Be2 S1 Se4 Zn3 [R3m] by hybrid DFT (HSE06) → computed band gap 3.01 eV
Ba3 La4 O9 [R32] by DFT (r2SCAN) → computed band gap 3.35 eV
Ba3 S6 Sr1 Zn2 [Cm] by hybrid DFT (HSE06) → computed band gap 3.03 eV
Ba1 Mg2 S2 Se1 [Immm], -1.5% [001] uniaxial strain by hybrid DFT (HSE06) → computed band gap 2.72 eV
Cu2 Nb1 Pt1 [P4/mmm] by LAK → computed band gap 0.00 eV
Fe2 Ni1 Pt3 [C2/m] by PBEsol+SOC → computed band gap 0.00 eV
Cd2 Mg2 S1 Te3 [Cm], pressurized to 1.5 GPa by HSEsol → computed band gap 2.13 eV
Cl2 Li1 Tl1 [Cmcm], +3% biaxial (010) strain at constant perpendicular cell length by sX-LDA → computed band gap 3.91 eV
Bi3 Ga5 In1 P3 [P3m1] by hybrid DFT (HSE06) → computed band gap 0.00 eV
Cl1 Cs1 O6 Ti1 [P312], under biaxial strain of -1.2% in the (0001) plane by DFT (r2SCAN) → computed band gap 1.81 eV
As1 B2 Sb1 [P-4m2], uniaxial [001] strain of -2.25%, laterally clamped by hybrid DFT (HSE06) → computed band gap 1.22 eV
Mo2Ge [P-31m] by HISS → computed band gap 0.00 eV